Calculations on NiCoMn2Si2 [#164] (2 + 2 superlattice) with DFT-LDA yield a magnetic moment of 0.7 μ_B/atom. Calculations on ordered CsSn0.5Ge0.5Br3 [#123] (1 + 1 superlattice) with PET-MAD-S 1.6 (machine-learned potential) yield a volume per atom of 37 Å³/atom.